At the r2SCAN+rVV10 level, Ba2CaTi3O9 (P4/mmm) shows an interband spacing to the next-higher band at the electron band edge of 0.01 eV, a smallest energy separation to the next band among states near the valence band maximum of 0.00 eV, a mh* along the lightest direction of 1.90 m_e, a largest principal effective mass of holes of 2.26 m_e, a splitting between the spin-up and spin-down valence band maxima of 0.00 eV and an energy separation between the highest and second-highest valence bands at the VBM k-point of 0.01 eV.
According to r2SCAN+rVV10, Sc2Ti2O7 (Fd-3m) has an interband spacing to the next-higher band at the electron band edge of 0.37 eV, a smallest energy separation to the next band among states near the valence band maximum of 0.00 eV, a mh* along the lightest direction of 1.15 m_e, a largest principal effective mass of holes of 1.15 m_e, a splitting between the spin-up and spin-down valence band maxima of 0.00 eV and an energy separation between the highest and second-highest valence bands at the VBM k-point of 0.00 eV.
According to r2SCAN+rVV10, C2N2 (Pa-3) has an interband spacing to the next-higher band at the electron band edge of 0.00 eV, a smallest energy separation to the next band among states near the valence band maximum of 0.00 eV, a mh* along the lightest direction of 5.26 m_e, a largest principal effective mass of holes of 5.26 m_e, a splitting between the spin-up and spin-down valence band maxima of 0.00 eV and an energy separation between the highest and second-highest valence bands at the VBM k-point of 0.00 eV.
According to r2SCAN+rVV10, monoclinic La2GaN3 (No. 15) has an interband spacing to the next-higher band at the electron band edge of 0.10 eV, a smallest energy separation to the next band among states near the valence band maximum of 0.05 eV, a mh* along the lightest direction of 0.56 m_e, a largest principal effective mass of holes of 3.00 m_e, a splitting between the spin-up and spin-down valence band maxima of 0.00 eV and an energy separation between the highest and second-highest valence bands at the VBM k-point of 0.13 eV.
According to r2SCAN+rVV10, YCu3Cr4O12 (Im-3) has an interband spacing to the next-higher band at the electron band edge of 0.00 eV, a smallest energy separation to the next band among states near the valence band maximum of 0.00 eV, a mh* along the lightest direction of 2.52 m_e, a largest principal effective mass of holes of 2.52 m_e, a splitting between the spin-up and spin-down valence band maxima of 0.00 eV and an energy separation between the highest and second-highest valence bands at the VBM k-point of 0.00 eV.
At the r2SCAN meta-GGA level, tetragonal Cu2InBSe4 (No. 82) shows an interband spacing to the next-higher band at the electron band edge of 1.23 eV, a smallest energy separation to the next band among states near the valence band maximum of 0.00 eV, a mh* along the lightest direction of 0.93 m_e, a largest principal effective mass of holes of 1.11 m_e, a splitting between the spin-up and spin-down valence band maxima of 0.00 eV and an energy separation between the highest and second-highest valence bands at the VBM k-point of 0.00 eV.
At the r2SCAN+rVV10 level, monoclinic Mg2GaPN4 (No. 7) shows an interband spacing to the next-higher band at the electron band edge of 1.71 eV, a smallest energy separation to the next band among states near the valence band maximum of 0.18 eV, a mh* along the lightest direction of 1.18 m_e, a largest principal effective mass of holes of 2.87 m_e, a splitting between the spin-up and spin-down valence band maxima of 0.00 eV and an energy separation between the highest and second-highest valence bands at the VBM k-point of 0.37 eV.
According to r2SCAN+rVV10, calcite-type InBO3 (No. 167) has an interband spacing to the next-higher band at the electron band edge of 3.54 eV, a smallest energy separation to the next band among states near the valence band maximum of 0.20 eV, a mh* along the lightest direction of 1.36 m_e, a largest principal effective mass of holes of 3.93 m_e, a splitting between the spin-up and spin-down valence band maxima of 0.00 eV and an energy separation between the highest and second-highest valence bands at the VBM k-point of 0.56 eV.
According to r2SCAN+rVV10, rhombohedral BaTiO3 has an interband spacing to the next-higher band at the electron band edge of 0.00 eV, a smallest energy separation to the next band among states near the valence band maximum of 0.02 eV, a mh* along the lightest direction of 1.98 m_e, a largest principal effective mass of holes of 2.05 m_e, a splitting between the spin-up and spin-down valence band maxima of 0.00 eV and an energy separation between the highest and second-highest valence bands at the VBM k-point of 0.02 eV.
According to r2SCAN+rVV10, orthorhombic SrBiO2Cl (No. 63) has an interband spacing to the next-higher band at the electron band edge of 0.76 eV, a smallest energy separation to the next band among states near the valence band maximum of 0.33 eV, a mh* along the lightest direction of 1.01 m_e, a splitting between the spin-up and spin-down valence band maxima of 0.00 eV and an energy separation between the highest and second-highest valence bands at the VBM k-point of 0.42 eV.
According to r2SCAN+rVV10, wurtzite LiI has an interband spacing to the next-higher band at the electron band edge of 1.17 eV, a smallest energy separation to the next band among states near the valence band maximum of 0.00 eV, a mh* along the lightest direction of 1.46 m_e, a largest principal effective mass of holes of 2.31 m_e, a splitting between the spin-up and spin-down valence band maxima of 0.00 eV and an energy separation between the highest and second-highest valence bands at the VBM k-point of 0.02 eV.
According to r2SCAN meta-GGA, tetragonal Pb3Ti2O7 (No. 139) has an interband spacing to the next-higher band at the electron band edge of 0.00 eV, a smallest energy separation to the next band among states near the valence band maximum of 0.17 eV, a mh* along the lightest direction of 0.39 m_e, a largest principal effective mass of holes of 2.65 m_e, a splitting between the spin-up and spin-down valence band maxima of 0.00 eV and an energy separation between the highest and second-highest valence bands at the VBM k-point of 0.33 eV.
According to r2SCAN+rVV10, Ge3N4 (P31c) has an interband spacing to the next-higher band at the electron band edge of 1.65 eV, a smallest energy separation to the next band among states near the valence band maximum of 0.37 eV, a mh* along the lightest direction of 0.50 m_e, a largest principal effective mass of holes of 45.79 m_e, a splitting between the spin-up and spin-down valence band maxima of 0.00 eV and an energy separation between the highest and second-highest valence bands at the VBM k-point of 0.54 eV.
At the r2SCAN+rVV10 level, Zn2TaN3 (Cmc21) shows an interband spacing to the next-higher band at the electron band edge of 0.98 eV, a smallest energy separation to the next band among states near the valence band maximum of 0.17 eV, a mh* along the lightest direction of 1.07 m_e, a largest principal effective mass of holes of 3.68 m_e, a splitting between the spin-up and spin-down valence band maxima of 0.00 eV and an energy separation between the highest and second-highest valence bands at the VBM k-point of 0.63 eV.
According to r2SCAN meta-GGA, Li2GeO3 (Cmc21) has an interband spacing to the next-higher band at the electron band edge of 3.44 eV, a smallest energy separation to the next band among states near the valence band maximum of 0.00 eV, a mh* along the lightest direction of 2.86 m_e, a largest principal effective mass of holes of 8.10 m_e, a splitting between the spin-up and spin-down valence band maxima of 0.00 eV and an energy separation between the highest and second-highest valence bands at the VBM k-point of 0.00 eV.
According to r2SCAN+rVV10, Dy3NSe3 (Pnma) has an interband spacing to the next-higher band at the electron band edge of 0.42 eV, a smallest energy separation to the next band among states near the valence band maximum of 0.00 eV, a mh* along the lightest direction of 0.60 m_e, a largest principal effective mass of holes of 1.53 m_e, a splitting between the spin-up and spin-down valence band maxima of 0.00 eV and an energy separation between the highest and second-highest valence bands at the VBM k-point of 0.01 eV.
At the r2SCAN+rVV10 level, monoclinic Ga3BN4 (No. 8) shows an interband spacing to the next-higher band at the electron band edge of 1.50 eV, a smallest energy separation to the next band among states near the valence band maximum of 0.13 eV, a mh* along the lightest direction of 0.35 m_e, a largest principal effective mass of holes of 2.34 m_e, a splitting between the spin-up and spin-down valence band maxima of 0.00 eV and an energy separation between the highest and second-highest valence bands at the VBM k-point of 0.23 eV.
At the r2SCAN meta-GGA level, trechmannite AgAsS2 shows an interband spacing to the next-higher band at the electron band edge of 0.47 eV, a smallest energy separation to the next band among states near the valence band maximum of 0.00 eV, a mh* along the lightest direction of 1.60 m_e, a largest principal effective mass of holes of 3.04 m_e, a splitting between the spin-up and spin-down valence band maxima of 0.00 eV and an energy separation between the highest and second-highest valence bands at the VBM k-point of 0.04 eV.
At the r2SCAN+rVV10 level, tetragonal ZnBeO2 (No. 122) shows an interband spacing to the next-higher band at the electron band edge of 2.94 eV, a smallest energy separation to the next band among states near the valence band maximum of 0.14 eV, a mh* along the lightest direction of 1.50 m_e, a largest principal effective mass of holes of 2.24 m_e, a splitting between the spin-up and spin-down valence band maxima of 0.00 eV and an energy separation between the highest and second-highest valence bands at the VBM k-point of 0.21 eV.
According to r2SCAN+rVV10, chalcopyrite BeSnAs2 has an interband spacing to the next-higher band at the electron band edge of 0.59 eV, a smallest energy separation to the next band among states near the valence band maximum of 0.00 eV, a mh* along the lightest direction of 0.30 m_e, a largest principal effective mass of holes of 0.36 m_e, a splitting between the spin-up and spin-down valence band maxima of 0.00 eV and an energy separation between the highest and second-highest valence bands at the VBM k-point of 0.00 eV.
According to r2SCAN meta-GGA, Rb2SiS3 (C2/m) has an interband spacing to the next-higher band at the electron band edge of 0.90 eV, a smallest energy separation to the next band among states near the valence band maximum of 0.00 eV, a mh* along the lightest direction of 5.26 m_e, a largest principal effective mass of holes of 8.22 m_e, a splitting between the spin-up and spin-down valence band maxima of 0.00 eV and an energy separation between the highest and second-highest valence bands at the VBM k-point of 0.22 eV.
According to r2SCAN+rVV10, hexagonal LiCl (No. 186) has an interband spacing to the next-higher band at the electron band edge of 2.32 eV, a smallest energy separation to the next band among states near the valence band maximum of 0.01 eV, a mh* along the lightest direction of 1.06 m_e, a largest principal effective mass of holes of 4.29 m_e, a splitting between the spin-up and spin-down valence band maxima of 0.00 eV and an energy separation between the highest and second-highest valence bands at the VBM k-point of 0.09 eV.
At the r2SCAN+rVV10 level, melilite-type Ba2ZnGe2O7 shows an interband spacing to the next-higher band at the electron band edge of 2.16 eV, a smallest energy separation to the next band among states near the valence band maximum of 0.06 eV, a mh* along the lightest direction of 3.43 m_e, a largest principal effective mass of holes of 5.25 m_e, a splitting between the spin-up and spin-down valence band maxima of 0.00 eV and an energy separation between the highest and second-highest valence bands at the VBM k-point of 0.34 eV.
According to r2SCAN+rVV10, monoclinic KLiSi2O5 (No. 4) has an interband spacing to the next-higher band at the electron band edge of 2.66 eV, a smallest energy separation to the next band among states near the valence band maximum of 0.00 eV, a mh* along the lightest direction of 10.89 m_e, a splitting between the spin-up and spin-down valence band maxima of 0.00 eV and an energy separation between the highest and second-highest valence bands at the VBM k-point of 0.09 eV.
According to r2SCAN+rVV10, monoclinic Sr2GaSbO6 (No. 12) has an interband spacing to the next-higher band at the electron band edge of 4.03 eV, a smallest energy separation to the next band among states near the valence band maximum of 0.04 eV, a mh* along the lightest direction of 1.07 m_e, a largest principal effective mass of holes of 4.26 m_e, a splitting between the spin-up and spin-down valence band maxima of 0.00 eV and an energy separation between the highest and second-highest valence bands at the VBM k-point of 0.12 eV.
According to r2SCAN meta-GGA, ilmenite-type CdGeO3 has an interband spacing to the next-higher band at the electron band edge of 4.30 eV, a smallest energy separation to the next band among states near the valence band maximum of 0.00 eV, a mh* along the lightest direction of 2.33 m_e, a largest principal effective mass of holes of 3.56 m_e, a splitting between the spin-up and spin-down valence band maxima of 0.00 eV and an energy separation between the highest and second-highest valence bands at the VBM k-point of 0.36 eV.
At the r2SCAN meta-GGA level, hexagonal ordered Cd0.8Zn0.2S (No. 186) shows an interband spacing to the next-higher band at the electron band edge of 0.59 eV, a smallest energy separation to the next band among states near the valence band maximum of 0.00 eV, a mh* along the lightest direction of 1.02 m_e, a largest principal effective mass of holes of 3.35 m_e, a splitting between the spin-up and spin-down valence band maxima of 0.00 eV and an energy separation between the highest and second-highest valence bands at the VBM k-point of 0.00 eV.
According to r2SCAN+rVV10, orthorhombic PrCrO3 has an interband spacing to the next-higher band at the electron band edge of 0.07 eV, a smallest energy separation to the next band among states near the valence band maximum of 0.00 eV, a mh* along the lightest direction of 4.23 m_e, a largest principal effective mass of holes of 5.06 m_e, a splitting between the spin-up and spin-down valence band maxima of 0.00 eV and an energy separation between the highest and second-highest valence bands at the VBM k-point of 0.00 eV.
At the r2SCAN+rVV10 level, rhombohedral Tl2PbW2O8 (No. 166) shows an interband spacing to the next-higher band at the electron band edge of 0.85 eV, a smallest energy separation to the next band among states near the valence band maximum of 0.15 eV, a mh* along the lightest direction of 1.72 m_e, a largest principal effective mass of holes of 4.97 m_e, a splitting between the spin-up and spin-down valence band maxima of 0.00 eV and an energy separation between the highest and second-highest valence bands at the VBM k-point of 0.35 eV.
According to r2SCAN+rVV10, TlScF6 (R-3) has an interband spacing to the next-higher band at the electron band edge of 3.14 eV, a smallest energy separation to the next band among states near the valence band maximum of 0.00 eV, a mh* along the lightest direction of 7.44 m_e, a largest principal effective mass of holes of 12.68 m_e, a splitting between the spin-up and spin-down valence band maxima of 0.00 eV and an energy separation between the highest and second-highest valence bands at the VBM k-point of 0.20 eV.
According to r2SCAN+rVV10, BaSe3 (P-421m) has an interband spacing to the next-higher band at the electron band edge of 0.34 eV, a smallest energy separation to the next band among states near the valence band maximum of 0.00 eV, a mh* along the lightest direction of 1.90 m_e, a largest principal effective mass of holes of 2.37 m_e, a splitting between the spin-up and spin-down valence band maxima of 0.00 eV and an energy separation between the highest and second-highest valence bands at the VBM k-point of 0.00 eV.
According to r2SCAN meta-GGA, wurtzite-stannite Cu2ZnSiS4 has an interband spacing to the next-higher band at the electron band edge of 0.48 eV, a smallest energy separation to the next band among states near the valence band maximum of 0.11 eV, a mh* along the lightest direction of 0.56 m_e, a largest principal effective mass of holes of 3.02 m_e, a splitting between the spin-up and spin-down valence band maxima of 0.00 eV and an energy separation between the highest and second-highest valence bands at the VBM k-point of 0.16 eV.